Simulation summary

Formula  Case  Functional  Remark  Shortest O–Mg bond length [Å]  d_max(O–Mg) [Å]  O(surface)-W(adsorbate) bond distance [Å]
clean (100) surface of MgO  surface O atom (bonded to 4 Mg, and to W of the adsorbate; 0.5 Å above the adsorbate-free surface's top heavy atom) beside intact adsorbed WF6, at a coverage of 0.71/nm²  r2SCAN+rVV10  a bond of the surface opens  2.27  2.28  1.94